Computed values

Crystal	Space group	System	Functional	Remark	Result
InAl3As4	P-43m, cubic	Mo_In center, chemically ordered alloy	DD-RSH-CAM	-	emission FWHM at room temperature for electron capture in charge state +1 0.26 eV
amorphous In-Ga-Zn oxide (In:Ga:Zn = 3:2:1)	-	In atom (bonded to 5 O; 3.50 Å from the defect) at an O vacancy (charge +2; the missing O was bonded to 1 In and 2 Ga; nearest metals Ga at 1.7 Å, In at 2.3 Å, Ga at 2.9 Å, Ga at 3.0 Å and In at 3.5 Å)	HSE06 on r²SCAN geometries	such values missed their lab check, which had only other elements; a learned potential made the glass	¹¹⁵In C_Q -93 MHz